GGA-PBE gives Zn5Cd2STe6 in R3m a lattice parameter a of 4.383 angstrom and a cell length c of 75.57 angstrom.